Simulation summary

In2Cu2Hf2SeS5 [Pm]
functional: r²SCAN
cell volume per atom: 22.4 Å³/atom

RhNi2Al3 [P4/mmm], Li_Ni, 1-in-8 replacement
functional: r2SCAN+rVV10
substitution energy: 0.97 eV

Zr3V2C5 [C2/m], neutral C vacancy (next to 1 V and 5 Zr), 30-atom cell, from the pure elements
functional: MACE-MPA-0 (machine-learned potential)
E_f: 0.34 eV

(1 1 0)-oriented Rb2PbO3 surface [Pnma], 7.9 Å thick layer
functional: TASK
ionisation energy: 4.11 eV

(0 1 0)-oriented NbRh surface [P21/m], 9.1 Å thick layer
functional: LDA
E_vac − E_F: 4.82 eV

Ru4Ir4Ni [I4/mmm]
functional: BEEF-vdW
calculated bandgap energy: 0.00 eV

Cu3Au-type TiIr3, Ta_Ti, 1-in-8 replacement
functional: MVS
D(E) averaged from about 0.4 eV below to about 0.4 eV above E_F: 0.529 states/eV per atom

W2Mo3AlN6 [P3m1], neutral W_Al, 48-atom supercell
functional: r2SCAN+SOC
D(E) averaged from about 0.4 eV below to about 0.4 eV above E_F: 0.519 states/eV per atom

Mg5Rh6Si [Cmmm], (010) surface, 6.4 Å film
functional: r²SCAN
mean nearest-neighbour (NN) spacing: 2.529 Å
film thickness measured between the outermost atomic centers: 4.812 Å
closest atom–atom distance: 2.399 Å

(11-20)-oriented NiSiP2 surface [P3m1], 6.9 Å thick layer
functional: r²SCAN
calculated bandgap energy: 0.00 eV

In5PAs2Sb2 [I-4m2]
functional: PET-OMat-S (machine-learned potential)
formation energy per atom: -0.16 eV per atom

(1 0 0)-oriented Co3PtPd2 surface [C2/m], 21.9 Å thick layer
functional: PBEsol
E_vac − E_F: 4.90 eV